DFT results

crystal & symmetry & functional & maximum ρλ over the transport axes [×10⁻¹⁶ Ω m²] & degree of transport spin polarisation [%] \\
\hline
Hf$_{2}$ZrV$_{9}$ & R$\bar{3}$m & r2SCAN & 29.8 & -3 \\